Calculations on $\mathrm{Ge_{In}}$ (site 1 of 2) in In$_3$GaAl$_2$Sb$_6$ (P$\bar{4}$m2) (1-in-6 replacement) with DFT (PBEsol) (remark: doubtful) yield a substitution energy of 0.80 eV.

Calculations on $\mathrm{S_{Se}}$ in Ga$_4$Te$_3$Se (P3m1) (1-in-4 replacement) with PBE+D3(BJ) yield a substitution energy of -0.13 eV.

With DFT (LDA), we obtain for $\mathrm{C_{As}}$ in gallium arsenide (GaAs) (P3m1) (1-in-18 replacement) a substitution energy of 2.43 eV.

Calculations on $\mathrm{Ga_{Si}}$ (site 3 of 9) in GeSi$_9$C$_2$ (Pm) (1-in-18 replacement) with DFT (LDA) (remark: doubtful: it includes the strain energy of another functional's geometry) yield a substitution energy of -0.18 eV.

Calculations on $\mathrm{In_{Si}}$ (12-fold site) in titanium disilicide (TiSi$_2$) (C2/c) (1-in-20 replacement) with DFT (PBE) (remark: doubtful: it includes the strain energy of another functional's geometry) yield a substitution energy of 1.55 eV.

With SevenNet-l3i5+D3(BJ) (machine-learned potential), we obtain for $\mathrm{Mg_{Al}}$ in GaAlN$_2$ (R3m) (1-in-7 replacement) a substitution energy of 2.55 eV.

Calculations on Ge substituting for P in Al2NP (R3m) (1 in 7) with r²SCAN+D3(BJ) (remark: doubtful: it includes the strain energy of another functional's geometry) yield a substitution energy of 2.68 eV.

Calculations on $\mathrm{Nb_{Sc}}$ in B2 ScRu (Pm$\bar{3}$m) (1-in-16 replacement) with MACE-MPA-0 (machine-learned potential) yield a substitution energy of -0.69 eV.

With MACE-MPA-0 (machine-learned potential), we obtain for Sn substituting for Ga in AlGa3P4 (P-43m) (1 in 12) a substitution energy of 1.04 eV.

Calculations on $\mathrm{Zr_{Hf}}$ in MoSi2-type Hf$_2$Cu (I4/mmm) (1-in-18 replacement) with DFT (r2SCAN) (remark: doubtful: it includes the strain energy of another functional's geometry) yield a substitution energy of 0.03 eV.

With r²SCAN+SOC, we obtain for $\mathrm{Te_{As}}$ (site 2 of 3) in Ga$_5$AlP$_3$As$_3$ (Pm) (1-in-6 replacement) (remark: doubtful: it includes the strain energy of another functional's geometry) a substitution energy of 1.46 eV.

Calculations on $\mathrm{Sn_{Al}}$ in GaAlAsSb (P3m1) (1-in-9 replacement) with SevenNet-l3i5 (machine-learned potential) yield a substitution energy of 0.72 eV.